crystal; space group; functional; remark; total energy per atom referenced to the hexagonal diamond (lonsdaleite) phase [meV/atom]
BC8 silicon; -; RPBE; doubtful: it includes the strain energy of another functional's geometry; 164.9
Ge; P43212; SCAN; doubtful: it includes the strain energy of another functional's geometry; 147.6